formula & space group & method & formation energy [eV per atom] \\
\hline
WFe6Si & P4/mmm & r²SCAN & -0.02 \\
Zn2FeScO5 & Pm & r2SCAN+U & -2.31 \\